DFT results

DFT (r2SCAN) run on Pa2Ni9P (Pmmm) finished: shear modulus G = 75 GPa, Young's modulus E = 201 GPa